Simulation summary

When Pd5PtY2 in Pbam, no. 55 is calculated with r²SCAN, the density of states at the Fermi energy including spin-orbit interaction is 0.50 per eV per atom.